- Pd1 Ru3 in Pm-3m, cubic: PBE E_form 0.23 eV/atom
- cubic zinc sulphide, P = 3 GPa: PBE0@PBE calculated minimum direct energy gap 4.331 eV; vs measured: ZnS (sphalerite, F-43m) at ambient pressure: band gap = 3.54 eV (298 K)
- cubic niobium monocarbide, -1.2% uniaxial strain parallel to [110]: PBEsol ρ_calc 7.957 g cm⁻³, average nearest-neighbour interatomic distance 2.217 Å, smallest first-neighbour distance of carbon 2.217 Å, maximum distance from C to its first-shell neighbors 2.228 Å, ⟨ε⊥⟩ 0.299 %; vs measured: unstrained NbC (face-centred cubic, Fm-3m): density = 7.85 g/cm³
- Nb2CP MAX phase: BLYP atomic volume 14.3 A^3/atom